Calculated properties

We ran SCAN on CrO in P42/mmc (+0.8% biaxial strain in the (001) plane) and found that its effective mass of electrons is 0.88 m0.